DFT results

1. tetragonal ScTiO in P4/nmm: r2SCAN lattice constant a 3.158 Å, lattice constant c 7.971 Å, density 4.546 g/cm³, mean distance to the nearest neighbour 2.200 Å, shortest distance between two atoms 2.198 Å
2. MgVO3 in Cmcm, Ru substituting for V, 1 in 6: r2SCAN lattice constant a 5.302 Å, lattice constant b 10.04 Å, lattice constant c 5.283 Å, mean distance from the doped site to its nearest neighbour 1.775 Å, change in volume per atom 1.439 %